Computed values

When the gas-phase dissociation RuOI → RuO + I is calculated with CCSD(T)//ωB97X-D3(BJ) (remark: not checked against measurements; some of this molecule's thresholds have a large triples correction; a ground state's spin is unsure), the D_0 is 2.51 eV.
When a Ge substitutional next to a monovacancy in Si (spin state with total moment 0 μB for defect charge +2 and 1 μB for defect charge +1) is calculated with DD-r2SCAN (remark: such values missed their lab check), the ΔE_rel at q = +2, initial geometry q = +1 is 0.10 eV, the Huang–Rhys S of the final charge state +2 after a vertical transition at the geometry of charge state +1 is 7.5, the accepting-mode phonon energy ħΩ for charge state +2, along the +2/+1 configuration coordinate is 14 meV, the ΔE_rel at q = +1, initial geometry q = +2 is 0.10 eV, the Huang–Rhys S of the final charge state +1 after a vertical transition at the geometry of charge state +2 is 7.4 and the accepting-mode phonon energy ħΩ for charge state +1, along the +2/+1 configuration coordinate is 13 meV.
We ran HSE06-D3(BJ)//r2SCAN+rVV10 on the etch step (*Ge)(*GeF)(*Si)SiF → the surface without it + SiF2(g) (SiF2 leaving, with its neighbour's F) on Si0.5Ge0.5(100)-(2×1), with one F on each dimer atom (at a site where one Si atom starts bonded to F at 1.59, Si at 2.36, Ge at 2.39, Ge at 2.47 Å, 1.22 nm² cell) (remark: not checked against measurements; one random arrangement of the alloy) and found that its reaction energy with products at infinite separation, best site found is 3.27 eV.
When F_O in amorphous In-Ga-Zn-O (In:Ga:Zn = 3:2:1) (average over sites) is calculated with HSE06 (relaxed in HSE06) (remark: a learned potential made the glass; not checked against measurements), the ΔE_rxn of O vacancy filling (½F2 reference, charge 0 → +1, E_F = E_C, negative when favored) is -4.49 eV and the ΔE_rxn of O vacancy filling (½F2 reference, charge +2 → +1, E_F = E_C, negative when favored) is -4.42 eV.
When initially adsorbate-free monoclinic HfO2(-111) after uptake of 6.9 HF per nm² (in-plane supercell area: 1.31 nm2) is calculated with r2SCAN+rVV10 (remark: a rebuilt layer, which a real surface needn't reach; from a provisional projection), the mean F-Hf ICOHP for added F bonded to 1 Hf is -6.10 eV and the ICOBI-derived mean bond order of F–Hf bonds formed by added F having 1 Hf in the first coordination shell is 0.69.
We ran r2SCAN+rVV10//rev-vdW-DF2 on the reaction CO* → C* + O* on Si-terminated NbSi2(10-12) (remark: the same calculation in rev-vdW-DF2 missed its lab check) and found that its activation energy from the adsorbed reactant is 1.14 eV and its E_a,app (from the gas-phase reactant) is -0.32 eV.
When the reaction SiH2Cl2(g) + H* → SiH2Cl* + HCl(g) (exchange with a surface group; the two bonds swap partners) at a surface Ge atom on H-covered Ge(110) (1.36 nm² simulation cell) is calculated with r2SCAN+rVV10 (remark: not checked against measurements), the energy of adsorption before reaction, with negative values for bound states is -0.26 eV, the reaction energy from separated reactants to separated products is 0.58 eV, the energy of reaction from isolated reactants to adsorbed products, before any product desorbs is 0.42 eV and the desorption energy of the gaseous product is 0.16 eV.
When the reaction O-[C4H12NSi]* + Mo(NtBu)2(NMe2)2 → O-Mo(NtBu)2(NMe2)* + [C4H12NSi]NMe2 (Mo(NtBu)2(NMe2)2 = bis(tert-butylimido)bis(dimethylamido)molybdenum) at a full inhibitor layer of bis(dimethylamino)dimethylsilane (bound by SiMe2(NMe2)2 + H* → SiC4H12N* + C2H7N; 1.8 per nm²) on amorphous Al2O3 with 7.2 OH per nm² (1.11 nm² cell) is calculated with r2SCAN+rVV10 (remark: not checked against measurements; a higher saddle may lie on the way; an unconfirmed saddle; one patch of a glass that a learned potential made; the slab has a lower form), the transition-state energy referenced to the reactants at infinite separation is 2.74 eV.
When W at the Ru(0001)/Ti(0001) coincidence interface (1 solute per 1.01 nm², 16:13 surface unit cell match, twist angle 13.9°, Ti strain 2.2% and 2.2%) is calculated with r2SCAN (remark: this method missed its lab check; an idealized interface, with no sites tried inside the Ti; the conductor would break within itself first), the effect of solute on work of separation, per solute atom, Rice-Wang (positive = cohesion-enhancing, negative = embrittling), Ti-side fracture surface carrying the solute is 3.03 eV and the segregation-induced change in ideal work of fracture per unit area, solute ending up on the Ti fracture surface is 0.48 J m⁻².
When the CsCl-type NiAl(110) / CsCl-type RhAl(110) junction (stacking listed from the bottom, up to 2% strain, close-packed rows aligned) is calculated with RPBE (remark: the same calculation in r2SCAN missed its lab check; an idealized interface), the work of adhesion per unit area for RhAl atop NiAl is 3.03 J m⁻².
We ran DD-PBE0 on HSE06 geometries on substitutional Cr on the Ga site in monoclinic ZnGaInO4 in P2/m, monoclinic (Ga and Zn ordered in rows, charge 0, spin 3/2, about Cs symmetry, nucleus: In with 6 O at 2.16 to 2.25 Å, 3.67 Å from the atom with the most spin) and found that its quadrupolar coupling constant C_Q of ¹¹⁵In is 207 MHz and its local spin population from Voronoi analysis is 0.002 electrons.
We ran scalar-relativistic r2SCAN on the B–Xe pair (neutral atoms, isolated) (ΔE = E_pair − ΣE_atom, lowest electronic state identified) (remark: not checked against measurements) and found that its potential energy of interaction with the atoms 0.15 Å apart is 8899.4 eV, its potential energy of interaction with the atoms 0.2 Å apart is 5201.8 eV, its potential energy of interaction with the atoms 0.25 Å apart is 3248.1 eV, its potential energy of interaction with the atoms 0.3 Å apart is 2145.0 eV, its potential energy of interaction with the atoms 0.35 Å apart is 1495.2 eV and its potential energy of interaction with the atoms 0.4 Å apart is 1087.4 eV.
When gaseous (SiH2O)3 (name: cyclotrisiloxane) is calculated with binary-encounter-Bethe (BEB) theory on Hartree-Fock orbitals with an ωB97M-V threshold, the peak total electron-impact ionisation cross-section is 13.1 Å².
When Cu_4 on single-layer MoSe2 (lowest-energy 2D structure, lying flat) is calculated with r2SCAN+rVV10, the smallest Cu-Cu separation within the cluster is 2.27 angstrom, the nearest-neighbor distance to a surface Se atom is 2.34 angstrom, the cluster charge by Bader (QTAIM) partitioning is 0.39 e, the net spin magnetization of the cluster by Hirshfeld partitioning is 0.0 μ_B and the adhesion energy of the cluster to the support, without cluster relaxation energy (positive = attractive) is 2.52 eV.
We ran r2SCAN with semicore states on an O atom (bonded to 1 In and 2 Ga at 1.83 to 2.11 Å) in In-Ga-Zn oxide (amorphous, 2:2:1 metal atomic ratio) (no defects, quench #7) (remark: such values missed their lab check; a learned potential made the glass) and found that its ¹⁷O quadrupolar coupling constant C_Q is 5.93 MHz.
We ran optB88-vdW//r2SCAN+rVV10 on dimethylbis(methylcyclopentadienyl)hafnium adsorbed on a-WO3 with 4.1 OH/nm² (W native oxide model) (1.46 nm² periodic slab model) (remark: not checked against measurements; one patch of a glass that a learned potential made) and found that its molecular adsorption energy (negative if bound) is -1.18 eV.
We ran ωB97M(2)//PBE0-D3(BJ) on the gas-phase reaction B2H6 → 2 BH3 (remark: not checked against measurements) and found that its dissociation enthalpy (T = 298 K) is 167.3 kJ mol⁻¹.
When CH3C(CH2)OH adsorbed on Ru(0001) is calculated with optB88-vdW//rev-vdW-DF2 (remark: the same calculation in rev-vdW-DF2 missed its lab check on binding energies), the harmonic free energy of adsorption at 10 Pa and 200 °C is -0.12 eV, the harmonic free energy of adsorption at 10 Pa and 300 °C is 0.16 eV and the harmonic free energy of adsorption at 10 Pa and 400 °C is 0.44 eV.
When substitutional F on the S site in 3R-MoS2 in R3m, rhombohedral (site 3a, first coordination shell 3 × Mo, average site–Mo distance 2.40 Å) is calculated with r2SCAN+rVV10 with HSE06 band edges (remark: a charge may not be stable; this method missed its lab check), the (-1/0) acceptor level above the valence band is 1.35 eV and the (-1/0) acceptor level below the conduction band is 0.08 eV.
When the mean line of the regular C atoms inside the 4H-SiC in a stack of SiO2/4H-SiC (polar faces, model 2) is calculated with r2SCAN ΔSCF on HSE06 geometries (remark: one small model of the interface), the C 1s XPS peak position in binding energy (4H-SiC VBM at zero, calibrated to one measured peak) is 281.81 eV.
When wurtzite Al0.83Sc0.17N with Lu on 4.17% of the cation sites (stress-free, one quasi-random Al38Sc8Lu2N48 cell) is calculated with r2SCAN (remark: not checked against measurements), the lattice constant a is 3.208 angstrom and the c is 5.036 angstrom.
We ran ωB97M-V//ωB97X-D3(BJ) on gaseous IrH2 (name: iridium dihydride) and found that its spin multiplicity of the ground state is 2.
We ran r2SCAN on a Zn atom (bonded to 4 O; 3.42 Å from the defect) at interstitial H (charge +1; as a hydroxyl; nearest metals Zn at 2.5 Å, Zn at 2.5 Å, In at 2.8 Å, In at 2.9 Å and In at 3.1 Å) in amorphous In-Zn oxide (In:Zn = 1:1) (remark: not checked against measurements; a learned potential made the glass; without the cell's charged background, about 0.2 eV higher per unit of positive charge; with the core hole its sign may differ) and found that its initial-state Zn 1s core-level shift (CLS) from the mean Zn binding energy in the defect-free film is -0.07 eV and its Zn 1s binding energy shift in the initial-state approximation, relative to the same atom without the defect is 0.12 eV.
When the gas-phase dissociative ionization e⁻ + TaCl4(OSiMe3) → TaCl3(OSiMe3) + Cl⁺ + 2 e⁻ is calculated with PBE0-D3(BJ)//ωB97X-D3(BJ) (remark: not checked against measurements), the thermodynamic threshold (T = 0 K) is 16.97 eV.
We ran harmonic transition-state theory on optB88-vdW//rev-vdW-DF2 on CuH* + * → Cu* + H* on Al-terminated θ-CuAl2(001), with * a surface site (remark: the same calculation in rev-vdW-DF2 missed its lab check on barriers; the surface itself rearranges; a lower minimum than the products' lies just after the saddle) and found that its log₁₀(k_−1/s⁻¹), reverse step, per site with θ = 1 for each reacting adsorbate, T = 300 °C is 11.7.
We ran transition-state theory on rev-vdW-DF2//r2SCAN+rVV10 on tetrakis(dimethylamido)hafnium adsorbed on methylated a-SiO2 slab modeling SiOCH, bearing 2.8 Si-CH3 groups and 1.4 OH groups per nm² (1.45 nm² surface unit cell, gas-phase pressure of 10 Pa) (remark: not checked against measurements; one patch of a glass that a learned potential made; the slab may have a lower form) and found that its log10(equilibrium coverage) of the molecularly adsorbed species at 250 °C, as a fraction of sites and with reactions neglected is -10.0.
We ran harmonic transition-state theory on r2SCAN+rVV10//rev-vdW-DF2 on H2* → 2 H* on CO-precovered Ir(111) (5.8 CO/nm²) (periodic surface cell of 1.03 square nanometres) (remark: the same calculation in rev-vdW-DF2 missed its lab check on clean surfaces' barriers; the saddle is mainly another motion than the bond's breaking) and found that its log10 of the rate constant of the forward reaction in s⁻¹ at 200 °C is 11.4, its log10 of the rate constant of the forward reaction in s⁻¹ at 300 °C is 11.5, its log10 of the rate constant of the forward reaction in s⁻¹ at 400 °C is 11.6, its log₁₀(k_−1/s⁻¹), reverse step, per site with θ = 1 for each reacting adsorbate, T = 300 °C is 5.7 and its base-10 logarithm of the reaction probability per incident gas molecule at 300 °C, if not blocked by the layer is -0.6.
When diffusion of the Al vacancy along the coincidence interface of RuAl(110) with Ti(0001) (10:18 coincidence cell, rotation angle 5.3°, Ti strained by -2.2% and -4.2%) is calculated with RPBE (remark: the same calculation in r2SCAN missed its lab check; an idealized interface; metastable, as the host can rebuild around the defect; not relaxed in its magnetic state), the migration barrier along the easiest direction, referenced to bulk is -0.06 eV and the migration barrier in the easiest direction minus the bulk's, plus the segregation energy is -0.85 eV.
We ran r2SCAN+rVV10 on SiHCl3 on clean Ta-terminated θ-TaN(0001) (molecular adsorbate, areal density 1.12 nm⁻²) (remark: the surface is metastable, as it has a lower form; at best metastable, as a reacted form is lower in r2SCAN+rVV10) and found that its surface deformation energy is 0.11 eV, its adsorbate distortion energy is 0.01 eV, its interaction term of the adsorption energy, with adsorbate and surface in their deformed geometries is -0.86 eV, its non-local dispersion part of the adsorption energy is -0.52 eV, its ΔZPE of adsorption is 0.00 eV and its largest harmonic wavenumber of the adsorbed species is 2260 cm⁻¹.
We ran ωB97X-D3(BJ) on the gas-phase reaction MoH2Cp2 + HOSiH2OSiH2OH → MoH(OSiH2OSiH2OH)Cp2 + H2 (second reactant: a molecular model of a pair of neighbouring silanols; surface modeled: silica) and found that its second-product Mayer bond order for the new H-H bond is 1.00.
We ran HSE06 on V_O near the interfaces of a HfO2/SiO2 bilayer on Si(110) (in a-SiO2, 2.5 Å from the Si(110)/SiO2 interface (top Si face, interface 1), site bonded to 2 Si) (remark: one site in one model) and found that its net spin moment of the cell at charge 0 is 0.00 μ_B and its shortest Si-Si distance across the vacancy in charge state 0 is 2.31 angstrom.
When wurtzite AlN with Zn on 8.33% of the cation sites and Zr on 8.33% of the cation sites ((0001) film at +3% biaxial strain, one quasi-random Al40Zn4Zr4N48 cell, single domain) is calculated with PBEsol (remark: not checked against measurements), the elastic stiffness constant C11 is 296 GPa, the elastic stiffness constant C12 is 107 GPa, the elastic stiffness constant C13 is 112 GPa, the elastic stiffness constant C33 is 213 GPa and the elastic stiffness constant C44 is 108 GPa.